| formula | symmetry | case | method | remark | log₁₀ solubility of F (F/host atomic ratio) at 100 °C | log₁₀ solubility of F (F/host atomic ratio) at 400 °C | log₁₀ solubility of F (F/host atomic ratio) at 800 °C |
|---|---|---|---|---|---|---|---|
| tungsten (W) | Pm-3n, #223 | F at a vacancy trap site, the lowest of the inequivalent W sites, vacancies in equilibrium, under 1 bar each of HF and H2, if no compound forms | r2SCAN+rVV10 on rescaled r2SCAN geometries | not checked against measurements | -74.3 | -42.9 | -28.2 |
| Pt | Fm-3m | F trapped at a vacancy, vacancies in equilibrium, under 1 bar each of HF and H2, if no compound forms | RPBE on rescaled r2SCAN geometries | not checked against measurements; run without spin, though r2SCAN would give the crystal moments | -48.2 | -28.3 | -19.0 |
| IrAl | Pm-3m | interstitial F, under 1 bar of F2, if no compound forms | RPBE on rescaled r2SCAN geometries | not checked against measurements; the real crystal is probably full of vacancies, unlike this ideal one | -32.3 | -19.5 | -13.6 |